{"compound": "bond scission step CCCHCC* → CCCCC* + H* on the Al/Co-terminated (110) facet of CoAl at an initial coverage of 3.3 I* per nm²", "system": "lateral cell area: 0.91 nm²", "method": "harmonic transition-state theory on r2SCAN+rVV10//rev-vdW-DF2", "remark": "the same calculation in rev-vdW-DF2 missed its lab check on clean surfaces' barriers; the slab's lower magnetic state isn't used", "log10 k_fwd (s⁻¹) at 200 °C": -9.1, "log10 k_fwd (s⁻¹) at 300 °C": -5.1, "log10 k_fwd (s⁻¹) at 400 °C": -2.2, "log10 of the site-normalized backward rate constant in s⁻¹ at unit coverages, 300 °C": -2.3}
{"compound": "splitting of surface-bound SiH3Cl into surface-bound SiH3 and one chlorine adatom on the Si termination of C54-TiSi2(111) precovered with CH3 at an areal density of 10.3 nm⁻²", "system": "lateral cell area: 1.36 nm²", "method": "harmonic transition-state theory on rev-vdW-DF2", "remark": "this method missed its lab check on clean surfaces' barriers; the layer has a lower arrangement that the search missed; the surface itself rearranges; counts from the reactant's rearranged layer; the top may be too high, as its layer is in a higher form than the reactant's; may include a further rebuilding of the surface; the barrier may be too low, as DFT didn't follow the whole path", "log10 of the reactive uptake coefficient at 300 °C, excluding site blocking by the layer": -23.8}
{"compound": "parallel-stacked MgBr2 (top)/SnSe2 (bottom) bilayer in the AbC BcA configuration", "system": "stacking order: bottom → top, anions: uppercase, in-plane lattices: strained to match", "method": "optB86b-vdW", "remark": "not checked against measurements", "valence band edge referenced to the upper vacuum level [eV]": -5.989, "conduction band minimum relative to the top vacuum level [eV]": -5.294}
{"compound": "gaseous Ni(MeCp)F", "system": "name: fluoro(methylcyclopentadienyl)nickel", "method": "binary-encounter-Bethe (BEB) theory on G0W0 levels//ωB97X-D3(BJ)", "remark": "not checked against measurements", "total electron-impact ionization cross section at 70 eV [Å²]": 17.9, "total electron-impact ionization cross section at 100 eV [Å²]": 18.1, "total electron-impact ionization cross section at 200 eV [Å²]": 15.5, "total electron-impact ionization cross section at 500 eV [Å²]": 9.80, "total electron-impact ionization cross section at 1000 eV [Å²]": 6.16}